First-principles data

formula & space group & method & Debye temperature derived from elastic moduli [K] \\
\hline
Ti2VC2 & C2/m, monoclinic & DFT-PBEsol & 724.0 \\
TiMo2 & P-3m1, trigonal & DFT-PBEsol & 392.6 \\